DFT results

PBEsol predicts that a (010)-oriented orthorhombic BaSrZn$_{2}$O$_{2}$S$_{2}$ surface (Amm2, #38) (3.9 Å slab) has an electron affinity of 2.38 eV.

PBEsol predicts that Ti substituting for Sc in InScN2 (P4/mmm) (1 in 8) has a substitution energy of 1.22 eV.

HSE06@PBE gives a neutral Tl antisite on the In site in TlSe-type thallium indium diselenide (supercell of 32 atoms) a computed widest gap near the Fermi level of 0.882 eV and a computed gap between filled and empty levels of 0.882 eV. In experiments on undoped TlInSe2 (I4/mcm), the band gap is 1.2 eV (indirect).

MACE-MPA-0 (machine-learned potential) predicts that In5GaAs4N2 (P1) has a bulk modulus of 68 GPa.

MACE-MPA-0 (machine-learned potential) predicts that MgZnSc4S8 (F-43m) has a formation energy of -1.69 eV per atom.

PET-MAD-S 1.6 (machine-learned potential) predicts that a neutral H interstitial in RuB2 (Pmmn) (24-atom cell, B-rich) has a formation energy of 1.47 eV.

HSE06@PBE gives a neutral Se antisite on the S site in trigonal In$_{2}$Ga$_{2}$SSe$_{3}$ (P3m1, #156) (+1% biaxial strain in the (0001) plane of the ordered structure, 32-atom supercell) a computed widest gap near the Fermi level of 0.788 eV and a computed gap between filled and empty levels of 0.788 eV.

PET-OMat-S (machine-learned potential) predicts that a (11$\bar{2}$0)-oriented wurtzite aluminum antimonide surface (P6$_{3}$mc, #186) (6.5 Å slab) has a surface energy of 0.50 J/m².